Simulation summary

Crystal; Case; Functional; Remark; Shortest Hf–O bond length [Å]; Longest Hf–O bond length [Å]; Shortest Hf(surface)–Cl(adsorbate) bond length [Å]; max. Hf-Cl bond length (substrate-adsorbate) [Å]
bare m-HfO2(001) surface; "surface Hf atom (bonded to 5 O, and to 2 Cl of the adsorbate; 0.8 Å below the adsorbate-free surface's top heavy atom) beside intact adsorbed TaCl5, coverage 0.95 per nm²"; r2SCAN+rVV10; "the surface is metastable, as it has a lower form; at best metastable, as a reacted form is lower"; 1.93; 2.42; 2.79; 2.85